First-principles data

Calculations on the reaction Si-H + H2S → Si-SH + H2 of one molecule with one Si-H bond in amorphous SiCN:H with a hydrogen content of 39 at.% (simulation cell Si₃₆N₂₂C₂₈H₅₄) (at one 1.5 Å bond picked for a low transition state, with the attacked Si bonded to 2 H, 1 N and 1 C, and the leaving H to 1 Si, with the molecule beside it, before it reacts) with r²SCAN+rVV10 (remark: the glass is a bond-switching model) yield a q_Bader(attacked Si) of 2.79 e, a net Bader charge on the departing H of -0.68 e, a q_Bader(S of the molecule) of 0.07 e and a net Bader charge on the transferring H of -0.03 e.